Formula  Space group  Case  Theory  Remark  Energy per atom relative to the bulk crystal at 0 K [eV/atom]  Energy relative to bulk, normalised to the nominal surface area (T = 0 K) [J/m^2]
Al  Fm-3m, No. 225  freestanding 5.07-nm-thick (111)-oriented thin film, 22-layer slab  DFT-r2SCAN  not checked against measurements  0.036  0.92